First-principles data

With DFT (PBEsol), we obtain for Ti3CoSi4 (space group Pm) a ⟨d⟩ from the Co site to its 7 NNs of 2.449 Å.